According to vdW-DF-cx, a 2D slab of platinum thallium bismuth iodide Pt4Tl2Bi3I3 (remark: doubtful) has an E_vac − E_CBM of 3.8 eV.
At the PBEsol level, Ti12In2GaSn in P-6m2 shows a density of states within about 0.4 eV of the Fermi energy of 1.144 states/eV per atom.
According to PBEsol, tetragonal La3Ti2N3O4 in #119 (-0.5% uniaxial strain along [001]) has a V/N of 13 Å³/atom.
At the PET-OMAD-S (machine-learned potential) level, AlB2-type ScB2 shows a ΔEf of -0.9 eV atom⁻¹. When it is measured, the formation enthalpy is -307 kJ/mol (AlB2 type, solution calorimetry).